compound; system; theory; remark; result
W at the Cu(111)/3C-SiC(111) coincidence interface with Si-terminated SiC; substitutional solute on the Cu sublattice at 1.0 Å from the interfacial plane, 0.72 nm² per solute, 13:9 supercell matching, rotation 13.9°, in-plane strain in SiC of -1.4% and -1.4%; DFT-r2SCAN; "not checked against measurements; an idealized interface, with no sites tried inside the SiC"; segregation energy from a substitutional site in bulk Cu (negative if bound) -1.16 eV
amorphous In-Ga mixed oxide with a molar In-to-Ga ratio of 2:1; "In atom (bonded to 5 O and 1 H; to 6 O without the defect; 2.21 Å from the defect) at an O vacancy holding one H (charge +1; as H on metal; the missing O was bonded to 2 In and 2 Ga; nearest metals Ga at 1.8 Å, In at 2.2 Å, Ga at 2.3 Å, In at 2.4 Å and Ga at 3.4 Å)"; HSE06 on r²SCAN geometries; "such values missed their lab check, which had only other elements; a learned potential made the glass; the structure isn't a minimum in HSE06"; quadrupole coupling C_Q of ¹¹⁵In -196 MHz